Simulation summary

* amorphous In-Ga-Zn oxide (In:Ga:Zn = 3:1:2), random O atom, defect-free: LAK with a full core hole on r2SCAN geometries (remark: such values missed their lab check; a learned potential made the glass) normalized first moment of the O K-edge absorption spectrum over 528–548 eV (1 eV broadening, calibrated to the measured ZnO peak, 56-site average) 538.41 eV, center of gravity of the O K-edge absorption spectrum between 528 and 548 eV (broadened by 1 eV, calibrated against the measured peak of ZnO, lowest of 56 sites) 538.06 eV, highest O K-edge XAS centroid among 56 sites (528–548 eV window, 1 eV broadening, aligned to the experimental peak of ZnO) 539.01 eV, dispersion (1 s.d.) of oxygen K-edge X-ray absorption centroids across 56 sites 0.22 eV, spectral centroid E_c of the O K-edge absorption over 528–548 eV at 1 eV broadening, calibrated using the measured ZnO peak and averaged over the 3 sites with 2 In + 1 Ga coordination 538.32 eV, E_centroid (O K-edge XAS, 528–548 eV, 1 eV broadening, calibrated to expt. ZnO peak, avg. of the 4 sites bonded to 2 In + 1 Ga + 1 Zn) 538.48 eV
* amorphous indium gallium oxide with an atomic In:Ga ratio of 3:1, random O atom, defect-free: r2SCAN with half a core hole (remark: such values missed their lab check; a learned potential made the glass) highest O K-edge XAS centroid among 64 sites (528–548 eV window, 1 eV broadening, aligned to the experimental peak of ZnO) 539.24 eV, dispersion (1 s.d.) of oxygen K-edge X-ray absorption centroids across 64 sites 0.30 eV, spectral centroid E_c of the O K-edge absorption over 528–548 eV at 1 eV broadening, calibrated using the measured ZnO peak and averaged over the 12 sites with 2 In + 1 Ga coordination 538.64 eV, spectral centroid E_c of the O K-edge absorption over 528–548 eV at 1 eV broadening, calibrated using the measured ZnO peak and averaged over the 6 sites with 2 In + 2 Ga coordination 538.79 eV, spectral center of mass of the oxygen K-edge XAS within 528–548 eV, after 1 eV broadening and alignment to the measured ZnO peak, mean over the 11 oxygen sites 3-fold coordinated by indium 538.34 eV, spectral centroid E_c of the O K-edge absorption over 528–548 eV at 1 eV broadening, calibrated using the measured ZnO peak and averaged over the 16 sites with 3 In + 1 Ga coordination 538.64 eV
* amorphous InGaZnO_x (In/Ga/Zn molar ratio 2/1/1), O atom (of those within 4 Å) whose 1s level changes most at an O vacancy (charge 0): LAK with a full core hole on r2SCAN geometries (remark: such values missed their lab check; a learned potential made the glass; some sites may ionize in a larger cell; some sites include a lasting rearrangement of the glass) spectral center of mass of the oxygen K-edge XAS within 528–548 eV, after 1 eV broadening and alignment to the measured ZnO peak, mean over the 3 oxygen sites 3-fold coordinated by indium 538.16 eV, spectral centroid E_c of the O K-edge absorption over 528–548 eV at 1 eV broadening, calibrated using the measured ZnO peak and averaged over the 3 sites with 3 In + 1 Zn coordination 538.32 eV, spectral center of mass of the oxygen K-edge XAS within 528–548 eV, after 1 eV broadening and alignment to the measured ZnO peak, mean over the 3 oxygen sites 4-fold coordinated by indium 538.34 eV, E_centroid (O K-edge XAS, 528–548 eV, 1 eV broadening, calibrated to expt. ZnO peak, avg. of the 3 sites bonded to 1 In + 1 Ga + 2 Zn) 538.66 eV, O K-edge XAS onset shift vs. the same atom without the defect (mean of 33 sites) -0.35 eV, ΔE_onset (O K-edge XAS, same atom with defect minus without, min over 33 sites) -1.19 eV
* amorphous InGaZnO_x (In/Ga/Zn molar ratio 5/1/3), random O atom, defect-free: r2SCAN with a full core hole (remark: such values missed their lab check; a learned potential made the glass) spectral centroid E_c of the O K-edge absorption over 528–548 eV at 1 eV broadening, calibrated using the measured ZnO peak and averaged over the 5 sites with 2 In + 1 Zn coordination 538.31 eV, spectral centroid E_c of the O K-edge absorption over 528–548 eV at 1 eV broadening, calibrated using the measured ZnO peak and averaged over the 10 sites with 2 In + 2 Zn coordination 538.47 eV, spectral centroid E_c of the O K-edge absorption over 528–548 eV at 1 eV broadening, calibrated using the measured ZnO peak and averaged over the 8 sites with 3 In + 1 Zn coordination 538.32 eV, E_centroid (O K-edge XAS, 528–548 eV, 1 eV broadening, calibrated to expt. ZnO peak, avg. of the 3 sites bonded to 1 In + 1 Ga + 2 Zn) 538.39 eV, spectral centroid E_c of the O K-edge absorption over 528–548 eV at 1 eV broadening, calibrated using the measured ZnO peak and averaged over the 3 sites with 1 In + 3 Zn coordination 538.49 eV
* low-density amorphous InGaZnO4 (5.24 g/cm³), hydroxyl's O at interstitial H (charge +1): r2SCAN with half a core hole (remark: such values missed their lab check; a learned potential made the glass; some sites aren't minima in HSE06; some sites include a lasting rearrangement of the glass) spectral centroid E_c of the O K-edge absorption over 528–548 eV at 1 eV broadening, calibrated using the measured ZnO peak and averaged over the 5 sites with 1 In + 1 Ga coordination 540.29 eV, E_centroid (O K-edge XAS, 528–548 eV, 1 eV broadening, calibrated to expt. ZnO peak, avg. of the 3 sites bonded to 1 In + 1 Ga + 1 Zn) 540.11 eV, spectral center of mass of the oxygen K-edge XAS within 528–548 eV, after 1 eV broadening and alignment to the measured ZnO peak, mean over the 3 oxygen sites 3-fold coordinated by zinc 540.06 eV, O K-edge XAS onset shift vs. the same atom without the defect (mean of 36 sites) 2.23 eV, ΔE_onset (O K-edge XAS, same atom with defect minus without, min over 36 sites) 1.42 eV